Q: What does ωB97M-V/SMD//B3LYP-D4 give for native-oxide Si-H bond rupture by H<sub>3</sub>PO<sub>4</sub> in aqueous media (Si(OSiH<sub>3</sub>)<sub>3</sub>-H cluster model of the oxide on silicon) (microsolvated by 3 extra waters, 1 mol/L etchant, associative route) (remark: this method missed its lab check)?
A: The electronic energy of the intermediate relative to the separated reactants (adduct) is -12.4 kJ/mol.

Q: What does ωB97M-V/SMD//B3LYP-D4 give for borosilicate glass B-O scission by H<sub>3</sub>PO<sub>4</sub> (aqueous, cluster model BF<sub>2</sub>-OSi(OH)<sub>3</sub>) (microsolvated by 3 extra waters, 1 mol/L etchant, associative route) (remark: this method missed its lab check)?
A: The electronic energy of the intermediate relative to the separated reactants (adduct) is -113.0 kJ/mol.